Simulation summary

According to r²SCAN+U, rhombohedral Mn3O6W (R3, #146) has a density of 6.41 g/cm^3 and a decomposition energy ΔEd (compound minus competing phases) of 9 meV atom⁻¹.